First-principles data

1. tetragonal F₂HfN₂Zr in P4̄m2, tetragonal, +3% uniaxial strain along [110]: DFT (PBE) energy relative to the unstrained cell 11.48 meV/atom, uniaxial stress, positive in tension 11.61 GPa